Calculated properties

At the r2SCAN level, ordered In0.5Ga0.5AlO3 in R3 shows a mean electron mass of 0.33 m_e.

At the WC level, rock salt HfN in Fm-3m shows a density of states within about 0.2 eV of the Fermi level of 0.301 states/eV per atom and a mean Fermi velocity of 11.01 10⁵ m/s.

According to revPBE, a neutral Ge vacancy (site 1 of 3) in Ge3Si5 in R3m (32-atom cell, Si-rich) (remark: doubtful: it includes the strain energy of another functional's geometry) has a defect formation energy of 3.20 eV.

According to PBE, AlGaInP3 (010) in Cm (6.0 Å thick layer) has an electron affinity of 4.79 eV.